Computed values

Calculations on the Σ9 (771)/(-5-57)[1-10] asymmetric tilt grain boundary in diamond-cubic C with r²SCAN (remark: from thin grains and few k-points, so it can be tenths of an eV off; the two grains' band edges are offset, which narrows the gap; a lower structure may exist) yield a highest occupied level relative to the bulk valence band maximum of -0.32 eV and a lowest empty level relative to the bulk conduction band minimum of -2.13 eV.